- KCr3S5 (C2/m): r2SCAN square root of the per-axis mean-square displacement (MSD) of K at 0 K 0.065 angstrom, square root of the per-axis mean-square displacement (MSD) of Cr at 0 K 0.042 angstrom, square root of the per-axis mean-square displacement (MSD) of S at 0 K 0.048 angstrom
- β-indium monoselenide: r2SCAN+rVV10 square root of the per-axis mean-square displacement (MSD) of In at 0 K 0.043 angstrom, square root of the per-axis mean-square displacement (MSD) of Se at 0 K 0.045 angstrom